First-principles data

compound	system	functional	remark	result
amorphous Al2O3 with 7.2 OH per nm², carrying the product of MoCl5 → MoCl4* + Cl* (with one of the surface's O pulled off it and onto the Mo in the product's settled form, so that the unit has no bond to the surface)	reaction MoOCl4* + H2 → MoHOCl3* + HCl, at a gas pressure of 10 Pa, in a 1.11 nm² simulation cell	transition-state theory on rev-vdW-DF2//r2SCAN+rVV10	not checked against measurements; one patch of a glass that a learned potential made; the precursor's own reaction is doubtful; the slab has a lower form	Arrhenius activation energy of the surface reaction starting from the adsorbed state at 250 °C 0.99 eV; log10 k_fwd (k_fwd in s⁻¹, adsorbed reactant) at 250 °C 0.1; lg(k_rev/s⁻¹), T = 250 °C 11.0; Arrhenius activation energy for product desorption into the gas phase at 250 °C 0.44 eV; log10 of the first-order rate constant for desorption of the gaseous product in s⁻¹ at 250 °C 11.0; log10 γ (γ = reaction probability per collision) at 250 °C -12.4
amorphous SiO₂ with an OH density of 4.1 per nm², holding the product of O-H* + MoOF₄ → O-MoOF₃* + HF	reaction MoOF3* + H2 → MoHOF2* + HF, at a gas pressure of 10 Pa, in a 1.45 nm² simulation cell	transition-state theory on optB88-vdW//r2SCAN+rVV10	not checked against measurements; one patch of a glass that a learned potential made; the slab has a lower form	Arrhenius activation energy of the surface reaction starting from the adsorbed state at 250 °C 1.82 eV; log10 k_fwd (k_fwd in s⁻¹, adsorbed reactant) at 250 °C -7.9; lg(k_rev/s⁻¹), T = 250 °C 10.0; log10 γ (γ = reaction probability per collision) at 250 °C -19.5
NH₂/NH-terminated amorphous Si₃N₄ (4.3 NH₂/nm², 4.3 NH/nm²)	reaction N-H* + MoCl5 → N-MoCl4* + HCl at a full inhibitor layer of HCOOH (bound by HCOOH + NH2* → CHO2* + NH3; 4.3 per nm²), at a gas pressure of 10 Pa, in a 1.16 nm² simulation cell	transition-state theory on r2SCAN+rVV10	not checked against measurements; its edge-sharing tetrahedra may be unusually reactive; one patch of a glass that a learned potential made; the slab has a lower form; with estimated vibrations	Arrhenius activation energy of the surface reaction starting from the adsorbed state at 400 °C 1.26 eV; log10 of the pre-exponential factor for the reaction from the adsorbed state in s⁻¹ at 400 °C 13.2; log10 k_fwd (k_fwd in s⁻¹, adsorbed reactant) at 400 °C 3.7; lg(k_rev/s⁻¹), T = 400 °C 5.5; log10 γ (γ = reaction probability per collision) at 400 °C -5.7
clean (110) surface of molybdenum	reaction Al(iBu)3 → Al(iBu)2* + iBu* (Al(iBu)3 = triisobutylaluminium), at a gas pressure of 10 Pa, in a 1.54 nm² simulation cell	transition-state theory on optB88-vdW//r2SCAN+rVV10	r2SCAN+rVV10 missed its lab check on sticking probabilities	Arrhenius activation energy of the surface reaction starting from the adsorbed state at 250 °C 0.04 eV; log10 k_fwd (k_fwd in s⁻¹, adsorbed reactant) at 250 °C 12.8; lg(k_rev/s⁻¹), T = 250 °C 6.2; log10 γ (γ = reaction probability per collision) at 250 °C 0.0
clean TiN(100)	reaction MoCp2H2 → MoH2(C5H5)* + C5H5* (MoCp2H2 = bis(cyclopentadienyl)dihydridomolybdenum) at a full inhibitor layer of bis(dimethylamino)dimethylsilane (bound by SiMe2(NMe2)2 → SiC4H12N* + C2H6N*; 1.1 per nm²), less one molecule per cell,, at a gas pressure of 10 Pa, in a 1.78 nm² simulation cell	transition-state theory on optB88-vdW//r2SCAN+rVV10	not checked against measurements; a spectator ligand has slipped on or left its metal; an unconfirmed saddle; its electronic state is in doubt; with estimated vibrations	Arrhenius activation energy of the surface reaction starting from the adsorbed state at 250 °C 1.54 eV; log10 k_fwd (k_fwd in s⁻¹, adsorbed reactant) at 250 °C -1.7; lg(k_rev/s⁻¹), T = 250 °C -4.4; log10 γ (γ = reaction probability per collision) at 250 °C -0.5
clean (0001) surface of ruthenium	reaction Ti(NMe2)4 → C8H23N4Ti* + H* (by C-H scission; Ti(NMe2)4 = tetrakis(dimethylamido)titanium) at a full inhibitor layer of butanethiol (bound by BuSH → C4H9S* + ½ H2; 5.7 per nm²), at a gas pressure of 10 Pa, in a 1.57 nm² simulation cell	transition-state theory on r2SCAN+rVV10	not checked against measurements; a surface atom is drawn up, over an unknown barrier; from a constrained structure, not a true saddle; with estimated vibrations	Arrhenius activation energy of the surface reaction starting from the adsorbed state at 250 °C 5.00 eV; log10 of the pre-exponential factor for the reaction from the adsorbed state in s⁻¹ at 250 °C 8.1; log10 k_fwd (k_fwd in s⁻¹, adsorbed reactant) at 250 °C -40.0; log10 γ (γ = reaction probability per collision) at 250 °C -54.0
buckled-dimer p(2×2) phase of the clean Si₀.₅Ge₀.₅ (100) face	reaction PH2(tBu) → PH(tBu)* + H* (PH2(tBu) = (tert-butyl)phosphine), at a gas pressure of 10 Pa, in a 1.22 nm² simulation cell	transition-state theory on rev-vdW-DF2//r2SCAN+rVV10	this method missed its lab check on sticking probabilities; a lower path may exist; one random arrangement of the alloy	Arrhenius activation energy of the surface reaction starting from the adsorbed state at 250 °C 0.78 eV; log10 k_fwd (k_fwd in s⁻¹, adsorbed reactant) at 250 °C 5.2; lg(k_rev/s⁻¹), T = 250 °C 3.9; log10 of forward reaction events per site per second at 250 °C, disregarding the reverse reaction 4.3
a-HfO₂ with an OH site density of 6.7 sites/nm²	reaction HfCl4 → HfCl3* + Cl* at a full inhibitor layer of (dimethylamino)trimethylsilane (bound by SiMe3(NMe2) + H* → SiC3H9* + C2H7N; 2.5 per nm²), less one molecule per cell,, at a gas pressure of 10 Pa, in a 1.19 nm² simulation cell	transition-state theory on ωB97M-V//r2SCAN+rVV10	not checked against measurements; an unconfirmed saddle; one patch of a glass that a learned potential made; with estimated vibrations	Arrhenius activation energy of the surface reaction starting from the adsorbed state at 250 °C 1.04 eV; log10 k_fwd (k_fwd in s⁻¹, adsorbed reactant) at 250 °C 2.7; log10 of forward reaction events per site per second at 250 °C, disregarding the reverse reaction 2.7
a-TiO₂ with an OH site density of 4.1 sites/nm²	reaction O-H* + Ru(tmm)(CO)3 → O-Ru(CO)3(tmm·H)* (Ru(tmm)(CO)3 = tricarbonyl(trimethylenemethane)ruthenium) at a full inhibitor layer of ethanol (bound by EtOH + OH* → C2H5O* + H2O; 4.1 per nm²), less one molecule per cell,, at a gas pressure of 10 Pa, in a 1.46 nm² simulation cell	transition-state theory on r2SCAN+rVV10	not checked against measurements; one patch of a glass that a learned potential made; with estimated vibrations	Arrhenius activation energy of the surface reaction starting from the adsorbed state at 250 °C 1.31 eV; log10 of the pre-exponential factor for the reaction from the adsorbed state in s⁻¹ at 250 °C 12.6; log10 k_fwd (k_fwd in s⁻¹, adsorbed reactant) at 250 °C -0.1; lg(k_rev/s⁻¹), T = 250 °C 2.4; log10 of forward reaction events per site per second at 250 °C, disregarding the reverse reaction -8.5
clean (110) surface of tungsten	reaction [C7H7N]H* + HfCl4 → [C7H7N]HfCl3* + HCl at a full inhibitor layer of p-toluidine (bound by toluidine → C7H8N* + ½ H2; 2.0 per nm²), at a gas pressure of 10 Pa, in a 1.48 nm² simulation cell	transition-state theory on r2SCAN+rVV10	not checked against measurements; with estimated vibrations	Arrhenius activation energy of the surface reaction starting from the adsorbed state at 250 °C 1.86 eV; log10 of the pre-exponential factor for the reaction from the adsorbed state in s⁻¹ at 250 °C 13.1; log10 k_fwd (k_fwd in s⁻¹, adsorbed reactant) at 250 °C -4.8; lg(k_rev/s⁻¹), T = 250 °C 11.9; log10 γ (γ = reaction probability per collision) at 250 °C -10.3
Si(100)-(2×1):H with one H per dimer atom	reaction Si-H* + HfCp(NMe2)3 → Si-Hf(C5H5)(NMe2)2* + HNMe2 (HfCp(NMe2)3 = (cyclopentadienyl)tris(dimethylamido)hafnium), at a gas pressure of 10 Pa, in a 1.18 nm² simulation cell	transition-state theory on rev-vdW-DF2//r2SCAN+rVV10	this method missed its lab check on sticking probabilities	Arrhenius activation energy of the surface reaction starting from the adsorbed state at 250 °C 0.58 eV; log10 k_fwd (k_fwd in s⁻¹, adsorbed reactant) at 250 °C 7.3; lg(k_rev/s⁻¹), T = 250 °C 12.8; log10 γ (γ = reaction probability per collision) at 250 °C -6.6
clean (111) surface of copper	reaction [C4H10O3P]* + HfCp(NMe2)3 → NMe2* + [C4H10O3P]Hf(C5H5)(NMe2)2* (HfCp(NMe2)3 = (cyclopentadienyl)tris(dimethylamido)hafnium) at a full inhibitor layer of butylphosphonic acid (bound by BuPO3H2 → PC4H10O3* + ½ H2; 5.4 per nm²), at a gas pressure of 10 Pa, in a 1.48 nm² simulation cell	transition-state theory on r2SCAN+rVV10	not checked against measurements; a higher saddle may lie on the way; a surface atom is drawn up, over an unknown barrier; an inhibitor lifts off the surface, over an unknown barrier; from a constrained structure, not a true saddle; the true top may be higher; with estimated vibrations	Arrhenius activation energy of the surface reaction starting from the adsorbed state at 250 °C 1.26 eV; log10 of the pre-exponential factor for the reaction from the adsorbed state in s⁻¹ at 250 °C 12.7; log10 k_fwd (k_fwd in s⁻¹, adsorbed reactant) at 250 °C 0.6; log10 of forward reaction events per site per second at 250 °C, disregarding the reverse reaction -9.9
clean (0001) surface of cobalt	reaction Ru(EtCp)2 → C14H17Ru* + H* (by C-H scission; Ru(EtCp)2 = bis(ethylcyclopentadienyl)ruthenium) at a full inhibitor layer of aniline (bound by aniline → C6H6N* + ½ H2; 2.0 per nm²), at a gas pressure of 10 Pa, in a 1.47 nm² simulation cell	transition-state theory on optB88-vdW//r2SCAN+rVV10	not checked against measurements; the inhibitors move aside, over an unknown barrier; with estimated vibrations	Arrhenius activation energy of the surface reaction starting from the adsorbed state at 250 °C 1.13 eV; log10 k_fwd (k_fwd in s⁻¹, adsorbed reactant) at 250 °C 2.3; lg(k_rev/s⁻¹), T = 250 °C 0.8; log10 γ (γ = reaction probability per collision) at 250 °C -4.6
a-Ta₂O₅ with an OH site density of 4.7 sites/nm²	reaction O-H* + HfCl4 → O-HfCl3* + HCl at a full inhibitor layer of acetic acid (bound by AcOH + OH* → C2H3O2* + H2O; 3.9 per nm²), less one molecule per cell,, at a gas pressure of 10 Pa, in a 1.27 nm² simulation cell	transition-state theory on HSE06-D3(BJ)//r2SCAN+rVV10	not checked against measurements; one patch of a glass that a learned potential made; the slab has a lower form; with estimated vibrations	Arrhenius activation energy of the surface reaction starting from the adsorbed state at 250 °C 0.45 eV; log10 k_fwd (k_fwd in s⁻¹, adsorbed reactant) at 250 °C 8.8; log10 γ (γ = reaction probability per collision) at 250 °C 0.0